Calculated properties

Task: estimate the DFT-r2SCAN result for an indium atom occupying a silicon lattice site (In_Si) in rhombohedral HfGe2Si3N8 in R-3m (1 in 6).
Answer: a-axis lattice constant 5.842 angstrom, c-axis length 14.40 angstrom, ⟨d⟩ from the doped site to its 6 NNs 2.150 angstrom and ΔV_atom/V_atom 4.497 %